r²SCAN+rVV10 gives Cs2U2ZrSe6 (C2/m, No. 12) a mean atomic volume of 34 Å³/atom.